DFT results

WC run on TaCuAl2 [I4/mmm], cell parameters taken from TaTiAl2 finished: computed band gap = 0.00 eV
PBE run on Ga3Al2Sb5 [R3m] (remark: doubtful: the gap is so narrow that the bands may be crossed or inverted) finished: computed band gap = 0.09 eV [expt.: Al0.4Ga0.6Sb (alloy, F-43m): band gap = 1.16 eV (300 K, cast ingot, p-type 8.6e17 to 2.8e18 cm-3, optical)]
GW (G₀W₀@PBEsol) run on cubic perovskite BaTiO3 finished: computed band gap = 3.12 eV [expt.: band gap = 3.41 eV (thermal gap from high-temperature equilibrium conductivity (above 600 C), conductivity minimum vs PO2)]
HSE06 run on PbZrO2Se [P4/mmm], on the lattice of BaZrO2Se finished: computed band gap = 1.67 eV
HSE06@PBE run on BaTeSe [Fmmm], ε_biax = +0.5% in the (010) plane finished: computed band gap = 1.08 eV
PBEsol run on FeCoPd2 [Fm-3m], cell parameters taken from FeCoNi2 finished: computed band gap = 0.00 eV
PBE run on ordered CrSe0.5Te0.5 [P3m1] (remark: not the ground state) finished: computed band gap = 0.00 eV
HSE03 run on BiSbO4 [Cmmm] finished: computed band gap = 1.78 eV
PBE run on 2H-SiC finished: computed band gap = 2.31 eV [expt.: band gap = 3.33 eV (2H)]
HSEsol run on chalcopyrite MgSnP2 finished: computed band gap = 2.05 eV
PBE run on VMoN2 [P-6m2] finished: computed band gap = 0.00 eV
PBEsol run on CdSnPAs [R3m], uniaxial strain ε = -2.4% along [0001] finished: computed band gap = 0.00 eV